Calculated properties

| crystal | space group | case | functional | remark | formation energy E_f [eV] |
|---|---|---|---|---|---|
| ScZr2Zn3 | P4/mmm | neutral Zr vacancy, 24-atom cell, from the pure elements | DFT-HSE06 | doubtful: it includes the strain energy of another functional's geometry | 2.21 |
| NbPtGe | P2₁/m | neutral niobium monovacancy (next to 5 Ge and 5 Pt), 36-site supercell, all Δμ = 0 relative to the elemental phases | MS0 | doubtful: it includes the strain energy of another functional's geometry | 1.10 |